a-InGaZnO4 (cooling rate 3 K/ps), O atom (bonded to 1 In and 3 Zn; 2.88 Å from the defect) at interstitial H (charge -1; as a hydroxyl; nearest metals Zn at 2.2 Å, In at 2.6 Å, Ga at 2.6 Å, In at 2.7 Å and In at 2.8 Å) | LAK on r2SCAN geometries (remark: such values missed their lab check; a learned potential made the glass; metals trap two of the electrons, and in HSE06 such forms are almost never as stable as charge +1; includes a lasting rearrangement of the glass) | electric quadrupole coupling constant C_Q of the O-17 nucleus: 1.41 MHz